{"formula": "Mg₂Cd₃HgTe₆", "sg": "P3m1", "xc": "r2SCAN meta-GGA", "volume [Å³ per atom]": 34.8}
{"formula": "In₂AlAs₂Sb", "sg": "Cm", "xc": "HSE06 hybrid DFT", "volume [Å³ per atom]": 28.4}
{"formula": "ZnHfN₂", "sg": "P3m1", "xc": "r2SCAN meta-GGA", "volume [Å³ per atom]": 12.0}
{"formula": "CdZn₅Se₆", "sg": "P3m1", "xc": "DFT (PBEsol)", "volume [Å³ per atom]": 23.3}
{"formula": "LiNi₂Si", "sg": "Fm3̄m", "xc": "HSE06 hybrid DFT", "volume [Å³ per atom]": 10.3}
{"formula": "BaNbNiAs2", "sg": "I-4m2", "xc": "DFT (PBEsol)", "volume [Å³ per atom]": 21.4}
{"formula": "InGa₄Sb₃Te₃", "sg": "Pmm2", "xc": "DFT (PBEsol)", "volume [Å³ per atom]": 31.2}
{"formula": "Mn₂InGa₂", "sg": "Cmmm", "xc": "BEEF-vdW", "remark": "not the ground state", "volume [Å³ per atom]": 17.2}